First-principles data

We ran PW6B95-D3(BJ)//ωB97X-D3(BJ) on the reaction of Al(CH₃)₂Cl with HCl to form Al(CH₃)Cl₂ and CH₄ in the gas phase and found that its reaction enthalpy at 298 K is -160.0 kJ/mol.

When the oxidative addition reaction Ru(CH₂CHCHCH₂)(CO)₂ + HCl → RuH(CH₂CHCHCH₂)Cl(CO)₂ in the gas phase is calculated with CCSD(T)//ωB97X-D3(BJ) (remark: the same calculation in ωB97M-V missed its lab check on transition metals' reaction enthalpies; a species has a lower, rearranged form; the path may end in a higher isomer of the product), the reaction enthalpy at 298 K is -98.1 kJ/mol.

We ran PBE0-D3(BJ) on the gas-phase reaction HfCp2(OtBu)2 → HfCp2(OH)(OtBu) + Me2C=CH2 (remark: not checked against measurements) and found that its reaction enthalpy at 298 K is 75.0 kJ/mol and its reaction entropy at 298 K and 1 bar is 188 J/(mol K).

We ran r2SCAN-D4//ωB97X-D3(BJ) on the gas-phase reaction HCl + SiF(OSiH3)3 → HF + SiCl(OSiH3)3 (second reactant: a molecular model of a fluoride; surface modeled: silica) (remark: not checked against measurements) and found that its reaction enthalpy at 298 K is 54.3 kJ/mol.